Simulation summary

zinc-blende InSb (space group F-43m), interstitial H, in the growth that favours it most, with chemical potentials relative to the elements of -0.71 eV for H | r2SCAN+rVV10 with HSE06 band edges + a hydrogenic model with r2SCAN's band mass (remark: an unsure finite-size correction; not checked against measurements) | formation energy with Fermi level at valence band top (charge 0) 1.75 eV
electron-impact ion-pair formation of Co⁺ and Cl⁻ from gas-phase CoCl | r2SCAN-D4//ωB97X-D3(BJ) (remark: not checked against measurements; the double hybrid and the other functionals disagree) | thermochemical threshold energy at 0 K 8.37 eV
(benzene)(1,3-cyclohexadiene)ruthenium adsorbed on amorphous Al2O3 with 7.2 OH per nm², non-dissociative adsorption, θ = 0.90 nm⁻² | r2SCAN+rVV10 (remark: one small patch, and a learned potential made the glass; the surface is metastable, as it has a lower form) | deformation energy of the surface 0.06 eV | deformation energy of the adsorbate 0.02 eV | interaction energy of the deformed adsorbate and surface -1.05 eV | nonlocal dispersion term of the adsorption energy -0.62 eV
the gas-phase ligand exchange BCl3 + AlI3 → BCl2I + AlClI2 | transition-state theory with Eckart tunneling on r2SCAN-D4//ωB97X-D3(BJ) (remark: not checked against measurements; overstated, as the saddle lies below the reactants) | log10 of the rate constant in cm³ molecule⁻¹ s⁻¹ (100 °C, high-pressure limit) -14.5 | log10 of the rate constant in cm³ molecule⁻¹ s⁻¹ (200 °C, high-pressure limit) -14.6 | log10 of the rate constant in cm³ molecule⁻¹ s⁻¹ (300 °C, high-pressure limit) -14.6 | log10 of the rate constant in cm³ molecule⁻¹ s⁻¹ (400 °C, high-pressure limit) -14.6
InGaZnO4 in a low-density amorphous state at 5.24 g/cm³, Zn atom (bonded to 4 O; 3.34 Å from the defect) at an O vacancy holding one H (charge +1; as H on metal; the missing O was bonded to 2 Ga and 1 Zn; nearest metals Ga at 1.7 Å, Zn at 1.8 Å, Ga at 2.8 Å, Zn at 3.4 Å and Ga at 3.7 Å) | HSE06 on r2SCAN geometries (remark: such values missed their lab check; a learned potential made the glass; the structure isn't a minimum in HSE06; includes a lasting rearrangement of the glass) | quadrupole coupling C_Q of ⁶⁷Zn 30.3 MHz
clean Mo(110), bis(acetylacetonato)dioxomolybdenum adsorbed on a full inhibitor layer of (dimethylamino)trimethylsilane (bound by SiMe3(NMe2) → SiC5H14N* + ½ H2; 2.0 per nm²), 1.54 nm² periodic slab, gas held at 10 Pa | transition-state theory on r2SCAN+rVV10 (remark: not checked against measurements; the inhibitors move aside, over an unknown barrier; with estimated vibrations) | log10 of the equilibrium fractional coverage by the intact molecule, ignoring reactions (250 °C) 0.0
clean C54-TiSi2(001), O atom (bonded to C and Al, and to Ti of the surface) of intact adsorbed AlMe2(OiPr), surface coverage 0.64 nm⁻² | r2SCAN on r2SCAN+rVV10 geometries (remark: the thin slab distorts; the surface is metastable, as it has a lower form; a bond of the surface opens) | Bader charge of O (ground state) -1.35 e | Bader charge of O (with the core hole, counting its charge) -0.81 e | adsorbate's gain of Bader electrons with the core hole (which overstates the charge transfer) 0.42
CuAl (space group C2/m, No. 12), Cu_Al center, Wyckoff multiplicity 4, site symmetry m, lowest such form found, β = 125° | RPBE + dilute-defect thermodynamics with r2SCAN vibrations (remark: not checked against measurements) | log10 of the equilibrium concentration per lattice site at 400 °C (stoichiometric crystal) -5.1 | log10 of the equilibrium concentration per lattice site at 400 °C (0.2 at.% excess Al) -5.7 | log10 of the equilibrium concentration per lattice site at 400 °C (0.2 at.% excess Cu) -4.5
(-111)-oriented monoclinic HfO2 after surface hydroxylation (2.3 × 10¹⁴ terminal and 2.3 × 10¹⁴ bridging OH groups/cm²), surface Hf atom (bonded to 6 O, and to F of the adsorbate; 1.9 Å below the adsorbate-free surface's top heavy atom) beside intact adsorbed SF6, surface coverage 0.76 nm⁻² | PBEsol ΔSCF on r2SCAN+rVV10 geometries (remark: its lab check passed, but had no case like this; its calibration, in a metal, may not carry over; less sure for a transition metal in a compound) | core-level Hf 4f7/2 binding energy (from the vacuum level of the adsorbate-free surface, calibrated to one measured line) 20.90 eV
non-crystalline In–Ga–Zn oxide with [In]:[Ga]:[Zn] = 2:1:2, metal atom (of those within 4 Å) whose 1s level changes most at an O vacancy (charge +2) | LAK ΔSCF on r2SCAN geometries (remark: not checked against measurements; a learned potential made the glass; some sites include a lasting rearrangement of the glass) | scatter (1σ) of the core-level In 3d binding-energy shift (over 9 sites where that is In) 0.23 eV | scatter (1σ) of the core-level Zn 2p binding-energy shift (over 5 sites where that is Zn) 0.60 eV
CHCHC(ads) → CCHC(ads) + H(ads) on the Ir(211) surface | RPBE//rev-vdW-DF2 | activation barrier from the adsorbed reactant 1.34 eV
gas-phase fragmentation of IrCl(NH2)⁺ to Cl⁺ and neutral Ir(NH2) | ωB97M-V//ωB97X-D3(BJ) (remark: not checked against measurements) | dissociation energy at 0 K 8.04 eV
fluorine substituting for oxygen in amorphous indium zinc oxide with In:Zn = 1:5, on a fourfold-coordinated O site with Zn (1.96, 1.98, 2.00 Å) and In (2.23 Å) neighbors in the pristine host | HSE06 (relaxed in HSE06) (remark: a learned potential made the glass; not checked against measurements; one site in one model) | reaction energy of filling the O vacancy (negative if favourable) (from ½F2, charge 0 when empty and +1 when filled, Fermi level at the conduction band minimum) -4.49 eV | reaction energy of filling the O vacancy (negative if favourable) (from ½F2, charge +2 when empty and +1 when filled, Fermi level at the conduction band minimum) -4.71 eV
the gas-phase reaction ScCl3(CO) → ScCl3 + CO | CCSD(T)//PBE0-D3(BJ) (remark: not checked against measurements) | bond dissociation enthalpy at 298 K 69.0 kJ/mol
amorphous gallium-zinc oxide (5:1 Ga:Zn), Ga atom (bonded to 5 O at 1.89 to 1.94 Å), undefected host, quenched structure no. 2 | LAK on r2SCAN geometries (remark: such values missed their lab check; a learned potential made the glass) | quadrupole coupling C_Q of ⁷¹Ga 14.2 MHz
gas-phase CoOF2 fragmenting into CoOF and atomic fluorine | CCSD(T)//ωB97X-D3(BJ) (remark: not checked against measurements; some of this molecule's thresholds have a large triples correction) | bond dissociation energy at 0 K 2.84 eV
(Ti, C)-codoped zb-Al0.67Sc0.33N (Ti on 2.08% of cation sites, C on 2.08% of anion sites), σ = 0, single SQS configuration, Al31Sc16TiCN47 | DFT-r2SCAN (remark: not checked against measurements) | energy relative to the wurtzite phase 106.0 meV per formula unit
gas-phase reaction SiH4 + H2O → SiH3(OH) + H2 | PBE0-D3(BJ) | magnitude of the transition state's imaginary frequency 1225 cm-1 | O-H distance in the transition state (breaking bond) 1.115 Å | Si-H distance in the transition state (breaking bond) 1.748 Å | H-H distance in the transition state (forming bond) 1.157 Å | Si-O distance in the transition state (forming bond) 1.874 Å
dried amorphous SiO2, with strained, exposed Si and 1.4 free OH per nm², reacted XeF2 (split into FXe (on O) and F (on Si)), coverage 0.69 per nm² | r2SCAN on r2SCAN+rVV10 geometries (remark: one small patch, and a learned potential made the glass; the surface is metastable, as it has a lower form; other products may be lower) | shift of the vacuum level by the adsorbate (relative to the adsorbate-free surface) -0.02 eV
antipolar Pbca HfO2 co-doped with 12.5% Y and 6.25% Ce on the cation sublattice and charge-compensated by 3.12% vacancies on the O sublattice, σ = 0, single SQS configuration, Hf26Y4Ce2O62 | DFT-r2SCAN (remark: not checked against measurements; the polar phase is strongly distorted) | energy relative to the polar Pca21 phase -3.5 meV per formula unit
gas-phase DI channel e⁻ + MnOBr → 2e⁻ + MnBr⁺ + O | PBE0-D3(BJ)//ωB97X-D3(BJ) (remark: not checked against measurements) | thermochemical threshold energy at 0 K 11.68 eV
gas-phase reaction Zn(OiPr)2 + HF → ZnF(OiPr) + iPrOH | ωB97M(2)//PBE0-D3(BJ) (remark: not checked against measurements) | reaction enthalpy at 298 K -26.3 kJ/mol
fluorine substituting for oxygen in amorphous indium zinc oxide with In:Zn = 1:2, on a fourfold-coordinated O site with Zn (1.92, 1.99, 2.06 Å) and In (2.28 Å) neighbors in the pristine host | DFT-r2SCAN (remark: a learned potential made the glass; not checked against measurements; one site in one model; includes a lasting rearrangement of the glass) | reaction energy of filling the O vacancy (negative if favourable) (from ½F2, charge 0 when empty and +1 when filled, Fermi level at the conduction band minimum) -4.89 eV | reaction energy of filling the O vacancy (negative if favourable) (from ½F2, charge +2 when empty and +1 when filled, Fermi level at the conduction band minimum) -4.12 eV
interstitial Ru in amorphous SiOCN containing 11% H, charge +2 e, most stable site in each amorphous cell, cell-averaged | DFT-r2SCAN (remark: the glass is a bond-switching model) | Bader charge of Ru 0.87 e | net spin moment 1.3 μB
Ti2Cd (space group I4/mmm, No. 139), r²SCAN geometry | r2SCAN + Boltzmann transport with a constant mean free path (remark: not checked against measurements) | transverse orbital magnetoresistance Δρ/ρ (averaged over three axes, with field times mean free path at 100 T nm) 1.4 % | transverse orbital magnetoresistance Δρ/ρ (averaged over three axes, with field times mean free path at 1000 T nm) 51 % | longitudinal orbital magnetoresistance Δρ/ρ (averaged over three axes, with field times mean free path at 100 T nm) 0.58 % | longitudinal orbital magnetoresistance Δρ/ρ (averaged over three axes, with field times mean free path at 1000 T nm) 17 %
amorphous In-Ga oxide (In:Ga = 3:1), Ga atom (bonded to 4 O at 1.80 to 1.92 Å) (the lower in coupling of 2 such), defect-free, quenched sample 3 | DFT-r2SCAN (remark: such values missed their lab check; a learned potential made the glass) | quadrupole coupling C_Q of ⁷¹Ga -24.7 MHz | field-gradient asymmetry η 0.10
gas-phase protolysis MoOCl4 + HN(CH3)2 → MoO(N(CH3)2)Cl3 + HCl | PW6B95-D3(BJ)//ωB97X-D3(BJ) (remark: the same calculation in ωB97M-V missed its lab check on activation energies) | activation enthalpy at 298 K (from separated reactants, singlet path) 24.2 kJ/mol
Pt adatom on Al/Pt-terminated fluorite PtAl2(110), without surface reconstruction | DFT-r2SCAN (remark: not checked against measurements; this ideal face wouldn't be stable in equilibrium) | effective formation energy (against the bulk, stoichiometric crystal at 300 °C) 0.07 eV
CH3N(CH2)CH3 on the Al-terminated (100) surface of RuAl | RPBE//rev-vdW-DF2 (remark: the same calculation in rev-vdW-DF2 missed its lab check) | formation energy (against CH4(g), NH3(g) and H2(g)) 3.12 eV
gas-phase negative ion formation via e⁻ + MoF4(NH2) → MoF3(NH2) + F⁻ | B2GP-PLYP-D3(BJ)//ωB97X-D3(BJ) (remark: not checked against measurements) | thermochemical threshold energy at 0 K 1.29 eV
B-doped wurtzite GaN with B on 8.33% of cation sites, (0001) film, 0% biaxial strain, one Ga44B4N48 SQS | DFT (LDA) (remark: not checked against measurements) | lattice constant a 3.101 Å | lattice constant c 5.059 Å
oxygen vacancy in amorphous In–Ga–Zn–O (In:Ga:Zn = 2:1:1) | DFT-HSE06 (remark: a learned potential made the glass; not checked against measurements; the RPA puts such levels lower in energy) | standard deviation over samples of the transition level (+2/0, between each charge's most stable site) 0.14 eV